## cesium-I, +3% biaxial strain in the (111) plane, other dimensions held
LDA results
density of states within about 0.2 eV of the Fermi energy: 1.272 states/eV per atom
⟨vF⟩: 5.433 10⁵ m/s

## Cs6AuCuO2 [P-6m2], +1% biaxial strain in the (0001) plane, other dimensions held
RPBE+D3 results
computed Eg: 1.6 eV

## CdSnSeTe [R3m]
PBEsol results
lattice parameter a: 4.253 Å
cell length c: 20.38 Å
ρ_calc: 6.830 g/cc
average nearest-neighbor distance: 2.927 Å

## beta-molybdenum digermanide [I4/mmm], +0.5% biaxial strain in the (001) plane
LDA results
computed Eg: 0.0 eV
experiment: unstrained MoGe2 (phase not stated): band gap = 0 eV (metallic, no gap)

## BSc2N3 [P3m1]
LDA results
me*: 1.16 m_0

## GeSc2TiO6 [R3], +1% biaxial strain in the (0001) plane
LDA results
εzz (z normal to the (0001) plane): -1.309 %

## gray tin (tin)
LDA results
VRH Poisson's ratio: 0.247
empirical Vickers hardness estimate: 4.185 GPa
longitudinal acoustic velocity (polycrystalline average): 3.717 km/s
polycrystalline shear wave velocity: 2.153 km/s
elastic-constant Debye temperature TD: 221.9 K
experiment: Debye temperature = 210 K (gray, calorimetric, low-temperature limit); Sn (I41/amd): Poisson's ratio = 0.34 (298 K), transverse speed of sound = 1.67 km/s (298 K); Sn (body-centred tetragonal, I41/amd): Vickers hardness = 5.2 kgf/mm²; Sn (white, I41/amd): longitudinal speed of sound = 3.3 km/s (298 K)

## PtCu [P4mm], -3% uniaxial strain along [100]
LDA results
computed Eg: 0.0 eV

## LaTi2BiO6 [Cm]
PBEsol results
density of states within about 0.2 eV of the Fermi energy: 0.217 states/eV per atom

## VMoN2 [Pmm2]
PBEsol results
atomic volume: 9 A^3/atom

## CdTeMoO6 [P-421m], -1.5% biaxial strain in the (001) plane
rev-vdW-DF2 results
me*: 1.56 m_0

## high-temperature clinoenstatite (MgSiO3) [C2/c], at 2.5 GPa
r²SCAN results
ρ_calc: 3.171 g/cc
average nearest-neighbor distance: 1.689 Å
min. NN distance for Mg: 1.987 Å
experiment: MgSiO3 (phase not stated) at ambient pressure: density = 3.19 g/cm³ (monoclinic)

## Al2NP [P3m1], +1.2% biaxial strain in the (10-10) plane
LDA results
atomic volume: 15 A^3/atom

## CrCdTe2 [R3m]
PET-OMat-S (machine-learned potential) results
lowest optical-branch frequency at the BZ center (negative for an imaginary mode): 31.38 cm^-1

## omega-titanium, +0.5% uniaxial strain along [11-20]
WC results
density of states within about 0.2 eV of the Fermi energy: 0.994 states/eV per atom
⟨vF⟩: 2.194 10⁵ m/s

## HfMoN2 [P-3m1]
PBEsol results
remark: doubtful: it includes the strain energy of another functional's geometry
formation energy from the elements: -1.1 eV/atom

## ordered AlAs0.5Sb0.5 [P-4m2]
PET-MAD-S 1.6+D3(BJ) (machine-learned potential) results
atomic volume: 26 A^3/atom

## Rh5PtB6 [R32], +0.5% biaxial strain in the (0001) plane
MACE-MPA-0 (machine-learned potential) results
atomic volume: 10 A^3/atom

## Ta3Mo2C5 [Immm], +2% biaxial strain in the (100) plane, other dimensions held
PBE results
density of states within about 0.2 eV of the Fermi energy: 0.472 states/eV per atom
strain energy: 20.34 meV/atom
mean in-plane normal stress in the tension-positive convention: 14.22 GPa

## ordered AlP0.5As0.5 [R3m]
PBE results
hole eff. mass (directional harmonic avg.): 0.285 m_0

## TiS2 (titanium disulfide) [P-3m1], +2.4% biaxial strain in the (0001) plane
LDA results
remark: without LO-TO splitting
top zone-centre optical mode: 372 cm^-1

## GaAl2P3 [P3m1]
GLLB-SC results
hole eff. mass (directional harmonic avg.): 0.324 m_0

## NbMoS3Se [P3m1], +2.4% biaxial strain in the (10-10) plane
rev-vdW-DF2 results
density of states within about 0.2 eV of the Fermi energy: 0.471 states/eV per atom
strain energy: 6.853 meV/atom
mean in-plane normal stress in the tension-positive convention: 2.439 GPa

## Ba2RuTaO6 [P4/mmm], +3% biaxial strain in the (001) plane, other dimensions held
PBE results
magnetic moment: 0.1 μ_B/atom

## zinc-blende gallium arsenide [F-43m], +1% uniaxial strain along [111]
vdW-DF-cx results
strain energy: 0.913 meV/atom
σ (uniaxial, tension positive): 1.260 GPa

## HfSTe [R3m], on the lattice of MoSTe
PBE+D3(BJ) results
average nearest-neighbor distance: 2.607 Å
⟨d⟩ from the Hf site to its 6 NNs: 2.679 Å

## Na2O (sodium oxide) [Pn-3m]
PET-OMAD-S (machine-learned potential) results
lowest optical-branch frequency at the BZ center (negative for an imaginary mode): 13.73 cm^-1

## wurtzite aluminum antimonide
PBEsol results
lowest optical-branch frequency at the BZ center (negative for an imaginary mode): 44.10 cm^-1

## IrNiSi4 [C2/m]
PET-OMat-S (machine-learned potential) results
atomic volume: 14 A^3/atom

## Ni6MnS8 [Fm-3m]
PBE results
ρ_calc: 5.164 g/cc
average nearest-neighbor distance: 2.345 Å
lattice parameter a: 9.486 Å
mean distance between the S site and its first-shell neighbors: 2.364 Å

## PtAgCuAl [Pmmm], +1% uniaxial strain along [010]
MACE-MPA-0 (machine-learned potential) results
strain energy: 0.379 meV/atom
σ (uniaxial, tension positive): 0.836 GPa

## WVO4 [Cmmm], -1% biaxial strain in the (010) plane
PBE results
density of states within about 0.2 eV of the Fermi energy: 0.451 states/eV per atom
DOS spin polarization near EF: 52.88 %
largest single-site spin moment (m_max): 1.634 μB
strain energy: 4.254 meV/atom
mean in-plane normal stress in the tension-positive convention: -6.036 GPa